Task: estimate the MACE-MPA-0 (machine-learned potential) result for a Zn<sub>Al</sub> center (site 3 of 8) in monoclinic ordered AlP<sub>0.125</sub>As<sub>0.625</sub>Sb<sub>0.25</sub> in Cm (1 in 24).
Answer: energy of substitution 0.85 eV

Q: What does r2SCAN meta-GGA give for a Si<sub>As</sub> center (site 1 of 2) in rhombohedral As<sub>2</sub>Ga<sub>5</sub>N<sub>2</sub>Sb in R3m (1 in 8)?
A: The energy of substitution is 1.17 eV.

Task: estimate the HSE06 hybrid DFT result for Y substituting for Ba in BaZrAs2O8 in C2/m (1 in 4) (remark: doubtful: it includes the strain energy of another functional's geometry).
Answer: energy of substitution 2.14 eV

Task: estimate the SevenNet-0 (machine-learned potential) result for a Ga<sub>N</sub> center in cubic silver tetracyanoborate (AgBC<sub>4</sub>N<sub>4</sub>) in P-43m (1 in 16).
Answer: energy of substitution 2.54 eV